| Formula | Space group | Method | Volume per atom [Å^3/atom] |
|---|---|---|---|
| Cu$_{3}$VS$_{3}$ | C2/m | r²SCAN+rVV10 | 15 |
| CoIr$_{7}$ | Fm-3m | r2SCAN | 14 |
| Sr$_{2}$YSnN$_{3}$ | P2$_{1}$/m | r2SCAN | 19 |
| Zn$_{2}$GeN$_{2}$ | P2$_{1}$ | r2SCAN | 12 |